Q: What does MACE-MPA-0 (machine-learned potential) give for Mn2IrPd in C2/m (+2% biaxial strain in the (001) plane)?
A: The E_strain is 7.112 meV atom⁻¹ and the half-trace of the in-plane stress tensor (compression negative) is 3.714 GPa.

Q: What does LDA (VWN) give for WHfCN in #160?
A: The electronic DOS in a window of about ±0.2 eV centered on the Fermi energy is 0.318 states/eV per atom and the mean magnitude of the group velocity on the Fermi surface is 6.284 10⁵ m/s.